First-principles data

HSE06 run on Bi₄SnSiO₁₀ in Cm (remark: doubtful: the cell and its end members may not have kept one structure) finished: mixing energy relative to Bi₂SnO₅ and Bi₂SiO₅ in the Cmc21 structure = 3.638 meV per atom